Task: estimate the optB86b-vdW on r2SCAN geometries result for Re migration by the vacancy mechanism in ZrSi2 (space group Cmcm) (on Zr's site, paired with a vacancy of Zr, axes c < a < b, rich limits set by the pure elements or spontaneous vacancies, ignoring other compounds) (remark: the same calculation in r2SCAN missed its lab check; an upper bound; diffusion in real samples may be far faster).
Answer: diffusion activation energy at the equilibrium vacancy concentration under Zr-rich conditions 7.09 eV and diffusion activation energy at the equilibrium vacancy concentration under Si-rich conditions 5.08 eV

Task: estimate the RPBE on r2SCAN geometries result for vacancy-mediated migration of Au in TiRu (space group Pm-3m) (Ti-site species + V_Ti pair, chemical-potential range cut off by elemental precipitation or spontaneous vacancies, stability against other compounds not imposed) (remark: the same calculation in r2SCAN missed its lab check; may not be converged with the cell's size; an upper bound; diffusion in real samples may be far faster).
Answer: diffusion activation energy at the equilibrium vacancy concentration under Ru-rich conditions 4.57 eV and diffusion activation energy at the equilibrium vacancy concentration under Ti-rich conditions 6.05 eV

Q: What does RPBE on r2SCAN geometries give for vacancy-mediated migration of Bi in zirconium carbide (ZrC) (space group Fm-3m) (Zr-site species + V_Zr pair, chemical-potential range cut off by elemental precipitation or spontaneous vacancies, stability against other compounds not imposed) (remark: the same calculation in r2SCAN missed its lab check; an upper bound; a lower path may be missing; diffusion in real samples may be far faster)?
A: The diffusion activation energy at the equilibrium vacancy concentration under Zr-rich conditions is 8.97 eV and the diffusion activation energy at the equilibrium vacancy concentration under C-rich conditions is 8.09 eV.

Q: What does r2SCAN give for vacancy-mediated migration of Ni in titanium (Ti) (space group P6_3/mmc) (on the Ti sublattice, in a pair with one Ti vacancy) (remark: this method missed its lab check on differences between solutes; a lower path may be missing)?
A: The activation energy of diffusion with equilibrium vacancies is 3.08 eV and the activation energy of diffusion at a fixed vacancy concentration is 0.74 eV.

Q: What does PBEsol on r2SCAN geometries give for vacancy-mediated migration of Au in titanium disilicide (TiSi2) (space group Cmcm) (Si-site substitution plus Si vacancy, a < c < b cell convention, element-rich limits at the elemental phases or spontaneous vacancy onset, ignoring other compounds) (remark: the same calculation in r2SCAN missed its lab check; diffusion in real samples may be far faster)?
A: The diffusion activation energy at the equilibrium vacancy concentration under Ti-rich conditions is 1.30 eV and the diffusion activation energy at the equilibrium vacancy concentration under Si-rich conditions is 2.31 eV.

Task: estimate the RPBE on r2SCAN geometries result for Ta migration by the vacancy mechanism in HfC (space group Fm-3m) (on Hf's site, paired with a vacancy of Hf, rich limits set by the pure elements or spontaneous vacancies, ignoring other compounds) (remark: the same calculation in r2SCAN missed its lab check; diffusion in real samples may be far faster).
Answer: diffusion activation energy at the equilibrium vacancy concentration under Hf-rich conditions 13.26 eV and diffusion activation energy at the equilibrium vacancy concentration under C-rich conditions 12.14 eV

Task: estimate the PBEsol on r2SCAN geometries result for Li migration by the vacancy mechanism in RuSi (space group Pm-3m) (on Ru's site, paired with a vacancy of Ru, rich limits set by the pure elements or spontaneous vacancies, ignoring other compounds) (remark: the same calculation in r2SCAN missed its lab check; an upper bound; sensitive to the numerical settings; diffusion in real samples may be far faster).
Answer: diffusion activation energy at the equilibrium vacancy concentration under Ru-rich conditions 5.24 eV and diffusion activation energy at the equilibrium vacancy concentration under Si-rich conditions 4.32 eV

Task: estimate the r2SCAN result for K migration by the vacancy mechanism in Al (space group Fm-3m) (on Al's site, paired with a vacancy of Al) (remark: this method missed its lab check on differences between solutes).
Answer: activation energy of diffusion with equilibrium vacancies 0.87 eV and activation energy of diffusion at a fixed vacancy concentration 0.13 eV

Task: estimate the r2SCAN result for vacancy-mediated migration of Ca in cobalt disilicide (CoSi2) (space group Fm-3m) (Si-site species + V_Si pair, chemical-potential range cut off by elemental precipitation or spontaneous vacancies, stability against other compounds not imposed) (remark: this method missed its lab check; an upper bound; diffusion in real samples may be far faster).
Answer: diffusion activation energy at the equilibrium vacancy concentration under Co-rich conditions 1.93 eV and diffusion activation energy at the equilibrium vacancy concentration under Si-rich conditions 2.55 eV

Q: What does optB86b-vdW on r2SCAN geometries give for vacancy-mediated migration of Ir in niobium (Nb) (space group Im-3m) (on the Nb sublattice, in a pair with one Nb vacancy) (remark: the same calculation in r2SCAN missed its lab check on differences between solutes)?
A: The activation energy of diffusion with equilibrium vacancies is 4.43 eV and the activation energy of diffusion at a fixed vacancy concentration is 1.63 eV.

Q: What does RPBE on r2SCAN geometries give for vacancy-mediated migration of Mo in tantalum nitride (TaN) (space group P-62m) (Ta-site species + V_Ta pair, chemical-potential range cut off by elemental precipitation or spontaneous vacancies, stability against other compounds not imposed) (remark: the same calculation in r2SCAN missed its lab check; may not be converged with the cell's size; diffusion in real samples may be far faster)?
A: The diffusion activation energy at the equilibrium vacancy concentration under Ta-rich conditions is 5.97 eV and the diffusion activation energy at the equilibrium vacancy concentration under N-rich conditions is 4.00 eV.

Q: What does RPBE on r2SCAN geometries give for vacancy-mediated migration of Fe in titanium carbide (TiC) (space group Fm-3m) (C-site species + V_C pair, chemical-potential range cut off by elemental precipitation or spontaneous vacancies, stability against other compounds not imposed) (remark: the same calculation in r2SCAN missed its lab check; a lower path may be missing; diffusion in real samples may be far faster)?
A: The diffusion activation energy at the equilibrium vacancy concentration under Ti-rich conditions is 1.68 eV and the diffusion activation energy at the equilibrium vacancy concentration under C-rich conditions is 2.18 eV.

Task: estimate the PBEsol on r2SCAN geometries result for vacancy-mediated migration of Sb in titanium monosilicide (TiSi) (space group Pnma) (replacing silicon, paired with a silicon vacancy, axes b < c < a, rich limits from the pure elements or spontaneous vacancy formation, competing compounds not considered) (remark: the same calculation in r2SCAN missed its lab check; diffusion in real samples may be far faster).
Answer: diffusion activation energy at the equilibrium vacancy concentration under Ti-rich conditions 4.24 eV and diffusion activation energy at the equilibrium vacancy concentration under Si-rich conditions 5.95 eV

Q: What does optB86b-vdW on r2SCAN geometries give for vacancy-mediated migration of Ir in vanadium nitride (VN) (space group P-6m2) (N-site species + V_N pair, chemical-potential range cut off by elemental precipitation or spontaneous vacancies, stability against other compounds not imposed) (remark: the same calculation in r2SCAN missed its lab check; may not be converged with the cell's size; an upper bound; diffusion in real samples may be far faster)?
A: The diffusion activation energy at the equilibrium vacancy concentration under V-rich conditions is 3.39 eV and the diffusion activation energy at the equilibrium vacancy concentration under N-rich conditions is 6.12 eV.

Q: What does PBEsol on r2SCAN geometries give for Fe migration by the vacancy mechanism in OsAl (space group Pm-3m) (on Os's site, paired with a vacancy of Os, rich limits set by the pure elements or spontaneous vacancies, ignoring other compounds) (remark: the same calculation in r2SCAN missed its lab check; an upper bound; diffusion in real samples may be far faster)?
A: The diffusion activation energy at the equilibrium vacancy concentration under Os-rich conditions is 4.17 eV and the diffusion activation energy at the equilibrium vacancy concentration under Al-rich conditions is 3.47 eV.

Task: estimate the optB86b-vdW on r2SCAN geometries result for vacancy-mediated migration of Ir in platinum dialuminide (PtAl2) (space group Fm-3m) (Al-site species + V_Al pair, chemical-potential range cut off by elemental precipitation or spontaneous vacancies, stability against other compounds not imposed) (remark: the same calculation in r2SCAN missed its lab check; diffusion in real samples may be far faster).
Answer: diffusion activation energy at the equilibrium vacancy concentration under Pt-rich conditions 2.08 eV and diffusion activation energy at the equilibrium vacancy concentration under Al-rich conditions 3.41 eV